{"formula": "bcc W(100) with 16.2 O atoms per nm², deposited at random and annealed", "case": "mean of 2 samples, 161 Å² surface cell", "xc": "r2SCAN", "remark": "the bare face reconstructs in this cell", "mean W–O bond distance across the interface between added atoms and substrate [angstrom]": 2.01}